First-principles data

crystal	space group	system	theory	remark	result
gas-phase dissociative ionization e⁻ + LaCl2(NHtBu) → LaCl(NHtBu)⁺ + Cl + 2 e⁻	-	-	CCSD(T)//ωB97X-D3(BJ)	not checked against measurements	thermochemical threshold energy at 0 K 10.38 eV
ferroelectric Pca21-phase HfO2 with uncompensated V_O (3.12% of O sites)	-	lattice-matched to the (001) plane of the polar phase at -2% biaxial strain, in its own lowest-energy orientation, Hf32O62 supercell	r²SCAN	not checked against measurements	shortest edge of the pseudocubic cell 4.927 Å; middle edge of the pseudocubic cell 5.140 Å; longest edge of the pseudocubic cell 5.257 Å
amorphous In-Ga-Zn oxide (In:Ga:Zn = 2:1:1)	-	Ga atom (bonded to 4 O at 1.81 to 1.93 Å), defect-free, quenched sample 8	r²SCAN	such values missed their lab check; a learned potential made the glass	quadrupole coupling C_Q of ⁷¹Ga 17.9 MHz; field-gradient asymmetry η 0.30
α-phase PdCl2(110)	-	reaction Pd* + 2 Cl* + PEt3(g) → Pd vacancy + PdCl2(PEt3)(g) at a top Pd atom (originally bonded to 4 Cl), surface unit cell of 1.55 nm²	HSE06-D3(BJ)//r2SCAN+rVV10	not checked against measurements	overall reaction energy per atom removed 2.17 eV
zirconium trialuminide	I4/mmm	free-standing 0.44 nm thick (101) film, D0_23, 9 layers, both faces aluminum-terminated, cutting plane 0.49 Å above the next aluminum layer	PBEsol on rescaled r2SCAN geometries	not checked against measurements; the relaxation wasn't fully converged	excess energy over the bulk crystal (0 K, surplus atoms referred to Al metal) 0.912 eV/atom; excess energy per nominal surface area (0 K, surplus atoms referred to Al metal) 1.87 J/m²
one Re atom on a free-standing 1H-WSe2 monolayer with an Se tetravacancy, two adjacent sites vacant in both the top and bottom faces	-	-	HSE06+rVV10 on r2SCAN+rVV10 geometries	the same calculation in r2SCAN+rVV10 missed its lab check	energy relative to the free atom (at the transition state for passing through) -5.02 eV; energy relative to an adatom on the pristine sheet (at the transition state for passing through) -4.47 eV
gaseous Ru(C2Me2)(CO)3	-	name: (2-butyne)tricarbonylruthenium	binary-encounter-Bethe (BEB) theory on G0W0 levels//ωB97X-D3(BJ)	not checked against measurements	electron-impact ionization rate coefficient (Maxwellian electrons, kT = 2 eV) 8.8e-16 m³/s; electron-impact ionization rate coefficient (Maxwellian electrons, kT = 3 eV) 6e-15 m³/s; electron-impact ionization rate coefficient (Maxwellian electrons, kT = 5 eV) 3.5e-14 m³/s; electron-impact ionization rate coefficient (Maxwellian electrons, kT = 10 eV) 1.7e-13 m³/s
substrate-free ZrO2 film 5 cation layers thick, cut parallel to the (211) plane of the antipolar Pbca crystal	-	ε∥ = -3% (biaxial), both faces clean, (hkl) in the 10.1 × 5.3 × 5.1 Å setting	one-shot HSE06 on r2SCAN+rVV10 orbitals and geometries	this method missed its lab check; the k-mesh can miss a band edge	ionisation energy (from the bulk band edge, mean of both faces) 7.77 eV
InAl3As4	P-43m	substitutional Na impurity at the Al site, chemically ordered alloy	DD-RSH-CAM	-	distance from the Na atom to its nearest neighbour, As (charge 0) 2.72 Å; displacement of the Na atom from the lattice site (charge 0) 0.28 Å; distance from the Na atom to its nearest neighbour, As (charge -2) 2.66 Å; displacement of the Na atom from the lattice site (charge -2) 0.03 Å
an intermediate of the gas-phase silylation Ir(acac)(cod) + SiH2Cl2 → Ir(SiHCl2)(cod) + Hacac	-	singlet, whose only reacting bonds are the old Ir-O and the new Ir-Si; Hacac: acetylacetone (enol), acac: acetylacetonate, cod: 1,5-cyclooctadiene	PW6B95-D3(BJ)//ωB97X-D3(BJ)	not checked against measurements	enthalpy at 298 K relative to the separated reactants -68.3 kJ/mol
argutite (germanium(IV) oxide)	-	substitutional Ga impurity at the Ge site next to a substitutional Si impurity at the Ge site, charge +1, spin 1, about Cs symmetry, nucleus: O with 2 Ge at 1.98 to 2.01 Å and 1 Ga at 2.10 Å, with the most spin	HSE	-	principal ¹⁷O hyperfine value (smallest in size) 35.9 MHz; principal ¹⁷O hyperfine value (middle in size) 36.6 MHz; principal ¹⁷O hyperfine value (largest in size) -156 MHz; core-polarization part of the isotropic ¹⁷O hyperfine coupling 55.1 MHz
Mo(CO)6 on the bare GaAs(110) surface	-	adsorbed as the whole molecule, 0.74 per square nanometre	r2SCAN+rVV10	-	net Bader charge on the adsorbate -0.07 e; vacuum level shift on adsorption -0.35 eV
gas-phase dissociative electron attachment e⁻ + As(OEt)3 → As(OEt)2⁻ + OEt	-	-	CCSD(T)//ωB97X-D3(BJ)	not checked against measurements; a structure keeps a stray imaginary mode	thermochemical threshold energy at 0 K 2.42 eV
AlN(10-10) with 1 ML of OH on Al and 1 ML of H on N (1 ML = one per top-layer atom of that element)	-	Si atom (in Cl5Si2; bonded to 2 Cl and Si, and to O of the surface) of the adsorbed product of the step O-H* + Si2Cl6 → O-Si(SiCl3)Cl2* + HCl (SiCl3 = trichlorosilyl), coverage 1.08 × 10¹⁴ cm⁻²	r2SCAN ΔSCF on r2SCAN+rVV10 geometries	not checked against measurements; the surface is metastable, as it has a lower form; the product may have lower forms	core-level Si 2p3/2 binding-energy shift (relative to Si bonded to 3 Cl and Si in gaseous Si2Cl6) -1.74 eV; initial-state part of the Si 2p3/2 shift (relative to Si bonded to 3 Cl and Si in gaseous Si2Cl6) -0.92 eV; final-state (screening) part of the Si 2p3/2 shift (relative to Si bonded to 3 Cl and Si in gaseous Si2Cl6) -0.82 eV
rutile titanium(IV) oxide	-	substitutional Pt impurity at the Ti site, μ_tot(q = -1) = 1 μB, μ_tot(q = -2) = 0 μB	HISS	the spin is unsure; a lower electronic state was found; depends on the cell's size; such barriers missed their lab check, and real ones can be far lower	classical capture barrier from the configuration-coordinate curves (electron capture at charge -1) 0.03 eV; Marcus capture barrier (electron capture at charge -1) 0.04 eV
the aqueous cleavage of the Si-O bond of Si(OH)2F-OSi(OH)3 (a cluster model of SiO2) by water	-	4 further explicit waters, in pure water, associative path	LC-ωPBE-D3(BJ)/SMD//B3LYP-D4	this method missed its lab check	Gibbs energy of the reactant complex relative to the separated reactants (25 °C) 7.4 kJ/mol; Gibbs energy of the first transition state relative to the separated reactants (Si-O forms, 25 °C) 41.3 kJ/mol; Gibbs energy of the first intermediate relative to the separated reactants (adduct, 25 °C) 34.2 kJ/mol; Gibbs energy of the second transition state relative to the separated reactants (H transfer, 25 °C) 42.9 kJ/mol; Gibbs energy of the second intermediate relative to the separated reactants (adduct, 25 °C) 43.0 kJ/mol; Gibbs energy of the third transition state relative to the separated reactants (H transfer, 25 °C) 49.5 kJ/mol